First-principles data

1. HfO2/InAs(001) stack (In-terminated substrate), mean line of the regular As atoms inside the InAs in a stack: HSE06 ΔSCF (remark: one small model of the interface) difference of the As 3d binding energy from that of gaseous AsH3 (the solid's counted from the valence band maximum of InAs, and the gas's from the vacuum level) -8.63 eV
2. Al2O3/GaAs(001) stack (Ga-terminated substrate), mean line of the regular As atoms inside the GaAs in a stack: HSE06 ΔSCF (remark: one small model of the interface) difference of the As 3d binding energy from that of gaseous AsH3 (the solid's counted from the valence band maximum of GaAs, and the gas's from the vacuum level) -8.36 eV